Calculated properties

Calculations on the reaction [C4H9S]* + ZrCl4 → Cl* + [C4H9S]ZrCl3* at a full inhibitor layer of butanethiol (bound by BuSH → C4H9S* + ½ H2; 5.6 per nm²), less one molecule per cell, on TiN (100), bare (simulation cell cross-section 1.78 nm²) with rev-vdW-DF2//r²SCAN+rVV10 (remark: not checked against measurements; in the adsorbed product the ligand only bridges to the surface; other bonds change too; the reference layer relaxed to a lower form) yield an energy change of reaction from isolated reactants to adsorbed products of -0.73 eV.
Calculations on the reaction Ta(NMe2)5 → C10H29N5Ta* + H* (by C-H scission; Ta(NMe2)5 = pentakis(dimethylamido)tantalum) on bare Co(0001) (0.84 nm² cell) with optB88-vdW//r²SCAN+rVV10 (remark: not checked against measurements) yield an energy change from isolated reactants to adsorbed products, surface annealed of -1.56 eV.